First-principles data

crystal  space group  system  method  remark  result
amorphous SiO2 with 4.1 OH per nm²  -  reaction C6H4N3* + H2O → benzotriazole + OH* at a full inhibitor layer of benzotriazole (bound by benzotriazole + OH* → C6H4N3* + H2O; 2.1 per nm²), 1.45 nm² cell  optB88-vdW//r2SCAN+rVV10  r2SCAN+rVV10 missed its lab check on layers' densities and losses; a higher saddle may lie on the way; one patch of a glass that a learned potential made; the slab has a lower form  activation barrier from the adsorbed state 0.73 eV; ETS relative to the separated reactants 0.04 eV
am-InGaZnO4  -  O atom (neighbours Ga at 1.91 Å (which has 5 O), Zn at 2.01 Å (4 O), In at 2.17 Å (5 O), In at 2.21 Å (5 O); 2.6 Å from the defect) at an O vacancy (charge +2; the missing O was bonded to 2 In, 1 Ga and 1 Zn; nearest metals In at 2.3 Å, Zn at 2.4 Å, In at 2.5 Å, Ga at 2.8 Å and Zn at 3.3 Å)  LAK ΔSCF on r2SCAN geometries  not checked against measurements; a learned potential made the glass; without the cell's charged background, about 0.2 eV higher per unit of positive charge  EB(O 1s) − ⟨EB(O 1s, defect-free film)⟩ 1.14 eV
clean (110)-oriented RuAl surface  -  surface Ru atom (bonded to 6 Al and 4 Ru, and to Ti of the adsorbate; 0.1 Å below the adsorbate-free surface's top heavy atom) beside intact adsorbed TiF4, surface concentration Γ = 1.00 nm⁻²  PBEsol ΔSCF on r2SCAN+rVV10 geometries  its lab check passed, but had no case like this; its calibration, in a metal, may not carry over  ruthenium 3d5/2 electron binding energy below the Fermi level after calibration against a single experimental peak 278.84 eV
the reaction Al(N(CH3)2)3Cl* → Al(N(CH3)2)3* + Cl* on Al/Ni-terminated NiAl(110)  -  -  rev-vdW-DF2  this method puts whole depositions too far uphill  ΔE_rxn (species adsorbed separately) -0.12 eV
copper  Fm-3m  substitutional Ir on the Cu site at the 1/2⟨110⟩ 60° dislocation, 1/2⟨110⟩(111) slip system, dislocation line along ⟨110⟩, one defect every 7.6 Å along the dislocation  RPBE on PBEsol geometries  the same calculation in r2SCAN missed its lab check  segregation energy to the dislocation, sign chosen so that positive means attraction 0.02 eV
a-TiO2 slab with 4.1 surface OH per nm²  -  reaction O-H* + butanal → O-(butanal·H)*, surface cell area 1.46 nm²  optB88-vdW//r2SCAN+rVV10  not checked against measurements; one patch of a glass that a learned potential made  reaction energy before product desorption, relative to the separated reactants -0.92 eV
clean ruthenium (0001) surface  -  reaction Hf(NO3)4 → HfN4O12* (with its ring open) at a full inhibitor layer of butanethiol (bound by BuSH → C4H9S* + ½ H2; 5.7 per nm²), 1.57 nm² supercell, gas pressure 10 Pa  transition-state theory on rev-vdW-DF2//r2SCAN+rVV10  not checked against measurements; a product has no bond to the surface, and might desorb; an unconfirmed saddle; the inhibitors move aside, over an unknown barrier; with estimated vibrations  log10 of the reverse rate constant in s⁻¹ at 250 °C -15.5
near-interface O vacancy at Al2O3 on cation-terminated In0.5Ga0.5As(001)  -  0.1 Å into the In0.5Ga0.5As from interface 1, the upper cation-terminated (001) face of In0.5Ga0.5As against Al2O3, total charge 0, reaction: the O vacancy + H2 → 2 H on its cations  HISS + transition-state theory with a kT/h prefactor  one path at one site in one model; an end point may not be fully relaxed; not checked against measurements  order of magnitude, log10(k/s⁻¹), of the forward rate with zero-point vibrational energy correction at 125 °C -14.1; order of magnitude, log10(k/s⁻¹), of the forward rate with zero-point vibrational energy correction at 400 °C -2.8; common logarithm of the zero-point-corrected back-reaction rate in s⁻¹ at 125 °C 1.2; common logarithm of the zero-point-corrected back-reaction rate in s⁻¹ at 400 °C 6.2
Hf2Si2O5N2 in non-crystalline form  -  reaction Hf-N + HF → Hf-F + H-N of one molecule with one Hf-N bond, a single typical 2.21 Å bond between the attacked Hf (bound to 5 O, 1 N) and the leaving N (bound to 1 Si, 3 Hf, angles to the bond 99°, 104°, 120°)  rev-vdW-DF2 on r2SCAN+rVV10 geometries  the same calculation in r2SCAN+rVV10 missed its lab check on reaction energies; a learned potential made the glass; other bonds change too; the search is unsure in glasses with a metal; the molecule splits at another bond first; the attacked bond doesn't fully break  overall reaction energy from the free gas molecule and guest-free glass to the product (negative if downhill) -0.42 eV
S substituting for Hf in free-standing monolayer 1T-HfS2  -  -  dielectric-dependent range-separated hybrid r2SCAN  no stable state was found at the charge between them; such values missed their lab check  E(2+/0) - E_VBM 0.30 eV; E_CBM - E(2+/0) 2.75 eV; ε(+2/0) vs. vacuum -7.19 eV
breaking of the Si–O bond in the SiO2 model compound Si(OH)2F-OSi(OH)3 by HF combined with ethanoic acid under aqueous conditions  -  extra explicit H2O: 3, etchant: 1 mol/L, preassociated, mechanism: associative  ωB97M-V/SMD//B3LYP-D4  this method missed its lab check  ΔEel(separated reactants → product complex) -61.9 kJ/mol
six-coordinate site of α-AlF3(01-12)  -  ligand transfer F* + SiHCl(CH3)2 → Cl* + SiHF(CH3)2, which hands Cl to a top Al atom (originally bonded to 6 F), 1.92 nm² supercell  r2SCAN+rVV10  -  ΔZPE of adsorption before reaction 0.04 eV; ZPE correction to the reaction energy (separated reactants → separated products) -0.01 eV
single Rh adatom on a free-standing pristine 1H-TaS2 monolayer  -  at the energy maximum along the penetration reaction coordinate  rev-vdW-DF2  -  perpendicular distance from the mid-plane of the sheet 0.61 Å; electrons lost by Rh according to Bader charge analysis -0.06 e; Hirshfeld spin moment of Rh 0.00 μB; total spin moment of the cell 0 μB; shortest rhodium–sulfur distance 2.33 Å; shortest rhodium–tantalum distance 2.42 Å
wurtzite-structure Ga0.75Sc0.25N with 12.5% of its cation sites occupied by B  -  0 GPa, Ga30Sc12B6N48 quasirandom supercell, single configuration  r²SCAN  the same calculation in r2SCAN+rVV10 missed its lab check  high-frequency relative permittivity ε∞ perpendicular to c 5.78; high-frequency relative permittivity ε∞ along c 5.91
reaction Ir(hfac)(CO)2* → Ir(CF3C(O)CC(CF3)O)(CO)2* + H* on Ir(211)  -  hfac: hexafluoroacetylacetonate  r2SCAN+rVV10//rev-vdW-DF2  the same calculation in rev-vdW-DF2 missed its lab check  intrinsic activation energy of the surface step, from the adsorbed reactant 1.57 eV; ETS relative to the gas-phase reactant -3.44 eV
am-Ga2O3  -  O atom (bonded to 3 Ga; 2.83 Å from the defect) at interstitial H (charge -1; as H on metal; nearest metals Ga at 1.5 Å, Ga at 2.7 Å, Ga at 2.9 Å, Ga at 3.1 Å and Ga at 3.4 Å)  HSE06 on r2SCAN geometries  such values missed their lab check; a learned potential made the glass; usually not the lowest form at this charge  ¹⁷O quadrupole coupling C_Q (eQV_zz/h) 5.85 MHz
surface-bound NO layer on (010)-oriented ScSi with scandium–silicon termination (unit cell with c < a < b)  -  supercell area of 1.16 nm²  r2SCAN+rVV10//rev-vdW-DF2  not checked against measurements; the surface itself rearranges; at best metastable in rev-vdW-DF2; the program warned about an electronic state  mean adsorption energy per adsorbate at 6.9 per nm² (negative values mean binding) -3.52 eV
wz-AlN:Mg,Hf with 25% Mg and 25% Hf as percentages of all cation sites  -  0 GPa, Al24Mg12Hf12N48 quasirandom supercell, single configuration  r²SCAN  the same calculation in HSE06 missed its lab check  theoretical Eg (counting any defect levels) 2.36 eV
Al8Mo3  C2/m  r2SCAN structure, axes b < a < c  r2SCAN+SOC  its Fermi surface is small, so slight doping could change this greatly; it has a gap, or nearly one, in some functional, so may be no metal  average Fermi velocity 2.46 ×10⁵ m/s
baddeleyite-type (P21/c) ZrO2 with Ge substituting 6.25% of the cations and uncompensated vacancies on 3.12% of the O sites  -  0 GPa, Zr30Ge2O62 quasirandom supercell, single configuration  r2SCAN+rVV10  not checked against measurements  ΔE vs. Pca2_1 -16.8 meV per formula unit
gas-phase reaction MoOCl4 + SiH3OH → MoO(OSiH3)Cl3 + HCl  -  second reactant: a molecular model of a lone silanol, in its smallest model; surface modeled: silica  ωB97M-V//ωB97X-D3(BJ)  -  Eckart transmission coefficient for the highest-energy transition state at 100 °C 1.6; Eckart transmission coefficient for the highest-energy transition state at 200 °C 1.4; Eckart transmission coefficient for the highest-energy transition state at 300 °C 1.2; Eckart transmission coefficient for the highest-energy transition state at 400 °C 1.2
stepped silicon (001)-(2×1) surface, rebonded SB edge structure, all other surface sites capped by H  -  reaction PH2C(CH3)3(g) → PHC(CH3)3* + H* (dissociative adsorption) at two neighbouring rebonded atoms at a step's foot (bare Si and bare Si), 4.73 nm² supercell  r2SCAN+rVV10  not checked against measurements  adsorption energy of the reactant before it reacts (negative values mean binding) -1.63 eV; reaction energy ΔE, separated reactants → product -2.82 eV
gas-phase dissociative ionization e⁻ + MoO2Et → MoO2 + C2H5⁺ + 2 e⁻  -  -  PBE0-D3(BJ)//ωB97X-D3(BJ)  not checked against measurements  thermochemical threshold Eth(0 K) 11.23 eV
wurtzite-structure AlN with 16.7% of its cation sites occupied by La  -  zero external stress, single Al40La8N48 SQS cell, lowest-lying free (unconstrained) switching path found, 48-f.u. cell  r2SCAN+rVV10  -  VTS per cation 24.09 Å³; c/a ratio at the saddle point 1.618; theoretical Eg (at the transition state) 2.62 eV